Compound, System, Functional, dTS(S–C) of the bond cleaved in the reaction [angstrom], Lower limit on the imaginary-mode wavenumber at the TS [cm-1]
clean Cu(100), "reaction C4H9S* → C4H9* + S* at a full inhibitor layer of butanethiol (bound by BuSH → C4H9S* + ½ H2; 5.9 per nm²), 1.01 nm² cell", r2SCAN+rVV10, 2.59, 204